Simulation summary

LaBiAl2O6 [R32], +1.12% shear strain between [1-100] and [0001] by PBEsol (remark: doubtful: the cells may differ in a second way, such as a distortion that only some of them made, so their differences needn't come from the stated change) → average nearest-neighbour interatomic distance 2.000 Å